Task: estimate the r2SCAN result for a nearest-neighbor Hᵢ–Zn_Ga pair in CuAu-type As₂GaIn (In and Ga in alternate (001) planes (the real alloy is mostly random), charge 0, Cs symmetry, local vibrational mode: the 3rd highest of 3, a bend or wag of H across its bond to As).
Answer: change in harmonic wavenumber upon deuteration at the defect's H site -108.2 cm⁻¹ and harmonic isotopic frequency ratio ω_H/ω_D (D substituted for the H atom of the defect) 1.356

Q: What does transition-state theory on RPBE with PBEsol's prefactor give for a single Co adatom on Ta(110) with 0.25 ML Cr substituted into the top layer (remark: not checked against measurements; functionals disagree on its spin; the added element's arrangement is assumed)?
A: The jump rate per path along the easiest diffusion direction at 25 °C is 0.042 s⁻¹, the jump rate per path along the easiest diffusion direction at 100 °C is 25 s⁻¹, the jump rate per path along the easiest diffusion direction at 250 °C is 36000 s⁻¹ and the jump rate per path along the easiest diffusion direction at 400 °C is 2e+06 s⁻¹.

Q: What does PW6B95-D3(BJ)//ωB97X-D3(BJ) give for the gas-phase protolysis Ni(EtCp)2 + CH3OH → Ni(CH3O)(EtCp) + EtCpH (EtCpH: 1-ethylcyclopentadiene) (remark: the same calculation in ωB97M-V missed its lab check on activation energies; the saddle lies below the separated products)?
A: The enthalpy barrier at 298 K with respect to the free reactants on the triplet potential energy surface is 90.3 kJ mol⁻¹.

Task: estimate the r2SCAN+rVV10 result for a 3-atom Al cluster on Mo(110), with half a layer of O in threefold hollows (2×1) (lowest form found, including any reaction with the surface) (remark: this method missed its lab check; it reacts with the surface, and a lower structure may well be missing).
Answer: energy gain per atom on clustering of isolated adatoms (positive if clustering is favorable) 0.58 eV, E/atom above the bulk metal -0.40 eV and per-atom atomization energy of the supported cluster, to free atoms and the bare surface 4.14 eV